Computed values

[r²SCAN+U] Cs₂NpO₂F₄ (C2/m): on-site magnetic moment m_Np = 0.81 Bohr magnetons, on-site magnetic moment m_O = -0.04 Bohr magnetons
[r²SCAN+rVV10] Hf₂VSe₆ (hafnium vanadium selenide) (C2/m): on-site magnetic moment m_V = 1.39 Bohr magnetons
[DFT-r2SCAN] BiZnF₆ (bismuth zinc fluoride) (P-31c): on-site magnetic moment m_Bi = 0.03 Bohr magnetons
[r²SCAN+U] Rb₂Pu₃VO₁₂ (rubidium plutonium vanadium oxide) (C2/m): on-site magnetic moment m_V = 0.12 Bohr magnetons
[r²SCAN+rVV10] K2NpO2Cl4 (C2/m): on-site magnetic moment m_Np = 0.81 Bohr magnetons, on-site magnetic moment m_O = -0.04 Bohr magnetons
[r²SCAN+rVV10] Cs₂MgU₂Se₆ (cesium magnesium uranium selenide) (C2/m): on-site magnetic moment m_U = 2.03 Bohr magnetons
[DFT-r2SCAN] LaY2Mg5 (I4/mmm): on-site magnetic moment m_La = -0.05 Bohr magnetons, on-site magnetic moment m_Y = 0.13 Bohr magnetons
[r²SCAN+rVV10] PuOCl₂ (Immm): on-site magnetic moment m_Pu = 3.44 Bohr magnetons, on-site magnetic moment m_O = -0.12 Bohr magnetons
[r²SCAN+rVV10] CoPtSb₆ (cobalt platinum antimonide) (C2/m): on-site magnetic moment m_Co = 0.70 Bohr magnetons, on-site magnetic moment m_Pt = 0.07 Bohr magnetons
[DFT-r2SCAN] Sc12Co6Ga (Im-3): on-site magnetic moment m_Sc = -0.13 Bohr magnetons, on-site magnetic moment m_Co = 0.81 Bohr magnetons
[DFT-r2SCAN] CoNi₁₄Ga intermetallic (Amm2): on-site magnetic moment m_Co = 1.82 Bohr magnetons, on-site magnetic moment m_Ga = -0.04 Bohr magnetons
[DFT-r2SCAN] TlNiPuS₃ (thallium nickel plutonium sulfide) (Cmcm): on-site magnetic moment m_Ni = -1.02 Bohr magnetons, on-site magnetic moment m_Pu = 4.24 Bohr magnetons
[DFT-r2SCAN] CeEu₄S₅ (cerium europium sulfide) (I4/mmm): on-site magnetic moment m_Ce = 1.05 Bohr magnetons
[r²SCAN+U+rVV10] RbCoRhCl6 (C2): on-site magnetic moment m_Co = 2.67 Bohr magnetons
[r²SCAN+U] UPuO4 (R-3m): on-site magnetic moment m_U = 1.61 Bohr magnetons, on-site magnetic moment m_Pu = 3.78 Bohr magnetons
[DFT-r2SCAN] Am(IO₃)₃ (P2₁/c): on-site magnetic moment m_Am = 5.42 Bohr magnetons